Computed values

At the r2SCAN ΔSCF on r2SCAN+rVV10 geometries level, a surface Zn atom (bonded to 4 O; 1.2 Å below the adsorbate-free surface's top heavy atom; one of 5 alike) beside reacted SiHMe3 (split into C3H9Si (on O) and H (on Zn)) on (0001) face of wurtzite-structure ZnO after hydroxylation, carrying 5.6 OH bridges per nm² (0.92 nm⁻² coverage) (remark: its lab check passed, but had no case like this; the slab has an unscreened polarization field; the slab's own field lowers the top's lines by roughly 0.2 eV against the substrate's; other products may be lower) shows a ΔBE(Zn 2p3/2) vs. the substrate peak of 0.54 eV and a Zn 2p3/2 BE shift from the substrate line (initial-state part only) of 0.29 eV.